Simulation summary

formula & symmetry & system & theory & result \\
\hline
CuAlTe0.5Se1.5 & I-42d & random alloy & HSE06 & calculated band gap 2.1 eV \\
cubic PoO2 (polonium dioxide) & Fm-3m & point defect Cl_O, in the growth limit that most favours this defect & r2SCAN with HSE06 band edges & formation energy with Fermi level in mid gap 1.86 eV \\
cubic YPt2(110) surface & Fd-3m & terminated by a half-occupied layer of Pt, with YPt beneath & r2SCAN & work function 4.0 eV \\
triclinic Pb2B2O5 & P1 & point defect H_i & DD-RSH-CAM & transition level above valence band (+1/-1) 3.74 eV; transition level below conduction band (+1/-1) 0.98 eV \\